First-principles data

w-AlN, Ge–N complex (Ge_Al–N_i), net charge -1, electron spin 1/2, roughly Cs local symmetry by r²SCAN on HSE06 geometries (remark: this charge is never the stable one) => N↑ − N↓ summed over all Al atoms 0.16 electrons, N↑ − N↓ summed over all Ge atoms 0.31 electrons, N↑ − N↓ summed over all N atoms 0.53 electrons